Compound & Symmetry & Case & Theory & Remark & Result \\
\hline
Li2RhGa & F-43m & r2SCAN structure & r²SCAN + Boltzmann transport with a constant mean free path & this method missed its lab check; the mean Hall coefficient's sign depends on the scattering that is assumed; the bands' parts of the mean Hall coefficient nearly cancel, so unequal scattering could change even its sign & ordinary RH at 295 K (low-field limit, negative if electron-like) -0.294 ×10⁻¹⁰ m³/C \\
LiAuSn & No. 194 & r2SCAN-optimized geometry & HSE06 + Boltzmann transport with a constant mean free path & the same calculation in r2SCAN missed its lab check & normal Hall coefficient at 295 K (low field along a, negative for n-type conduction) 0.970 ×10⁻¹⁰ m³/C; ordinary Hall resistivity per unit field ρH/B at 295 K for weak B along c (negative for electron-like conduction) 4.38 ×10⁻¹⁰ m³/C; direction-averaged ordinary low-field Hall coefficient RH at 295 K (negative for electrons) 2.11 ×10⁻¹⁰ m³/C \\
LiMg2Tl & No. 225 & - & r²SCAN + Boltzmann transport with electron-phonon scattering & this method missed its lab check on Hall coefficients for a constant mean free path; the lattice has imaginary phonons at 295 K in one or more functionals & ordinary RH at 295 K (low-field limit, negative if electron-like) 8.85 ×10⁻¹⁰ m³/C; μ_Hall (T = 295 K, e-ph scattering only) 31 cm2/V·s \\
Zr5Ir3 & No. 193 & r2SCAN-optimized geometry & r²SCAN + Boltzmann transport with a constant mean free path & this method missed its lab check; the bands' parts of the mean Hall coefficient nearly cancel, so unequal scattering could change even its sign; so anisotropic that a polycrystal's value can lie far from the mean & normal Hall coefficient at 295 K (low field along a, negative for n-type conduction) 1.47 ×10⁻¹⁰ m³/C; ordinary Hall resistivity per unit field ρH/B at 295 K for weak B along c (negative for electron-like conduction) -13.8 ×10⁻¹⁰ m³/C; direction-averaged ordinary low-field Hall coefficient RH at 295 K (negative for electrons) -3.63 ×10⁻¹⁰ m³/C \\